DFT results

Compound; Symmetry; Method; net magnetisation with non-collinear spins allowed [μB per formula unit]
MgCr2O4; Fd-3m; r2SCAN+U, by a search for non-collinear orders; 0.00